YbIr6Si4 (space group P-6m2) / r2SCAN / resistivity times mean free path along worst axis: 34.3 ×10⁻¹⁶ Ω m²
monoclinic Y6PtSe5 (space group C2/m) / r2SCAN / electrons per atom (filled shells, Y 4d): 2.1 / electrons per atom (filled shells, Pt 5d): 8.8 / band centre from the Fermi level (filled shells, Pt 5d): -3.76 eV / electrons per atom (filled shells, Se 4p): 4.7 / band centre from the Fermi level (filled shells, Se 4p): -4.76 eV